Computed values

When the Ni3Sn4(20-1) [C2/m]/NiCl2(0001) [R-3m] interface is calculated with r²SCAN+rVV10, the smallest cross-interface atomic separation is 3.16 Å and the interface dipole (ID) is -0.65 eV.